DFT results

Q: What does r2SCAN give for a two-dimensional structure of ordered W₀.₅Mo₀.₅O₃ (+2% biaxial strain in its plane)?
A: The ⟨dNN⟩ is 1.779 Å, the distance between the outermost atomic planes is 6.217 Å, the minimum first-shell coordination distance d_min of Mo is 1.669 Å and the maximum distance from Mo to its first-shell neighbors is 2.170 Å.